Calculated properties

[rev-vdW-DF2] WHF5 adsorbed on W(110) (remark: some starts fell apart, so it may be short-lived): shortest W-W bond length at the adsorbate/surface interface = 2.76 Å, minimum adsorbate–surface F–W distance = 2.18 Å, minimum adsorbate–surface H–W distance = 1.90 Å, d_max(W-F) within the adsorbate = 2.01 Å, W–H bond length in the adsorbate = 1.84 Å